DFT results

Compound, Case, Theory, Remark, Result
the reaction SiClCH3* → SiCH3* + Cl* on Ru(0001), -, harmonic transition-state theory on optB88-vdW//rev-vdW-DF2, the same calculation in rev-vdW-DF2 missed its lab check on barriers, "log10 of the forward rate constant in s⁻¹ at 200 °C 11.9; log10 of the forward rate constant in s⁻¹ at 300 °C 12.0; log10 of the forward rate constant in s⁻¹ at 400 °C 12.1; common logarithm of the rate constant of the back reaction in s⁻¹ per site, at 300 °C and unit coverages 5.9"
reaction Mo(N(CH3)2)4* → Mo(N(CH3)2)3* + N(CH3)2* on Mo(110) precovered with 3.4 N(CH3)2 per nm², A = 1.75 nm², harmonic transition-state theory on RPBE//rev-vdW-DF2, "may be too fast, as any rise to the separated fragments isn't counted; the reactant is unbound in this method, so this means little", log10 of the forward rate constant in s⁻¹ at 200 °C 9.3; log10 of the forward rate constant in s⁻¹ at 300 °C 9.9; log10 of the forward rate constant in s⁻¹ at 400 °C 10.4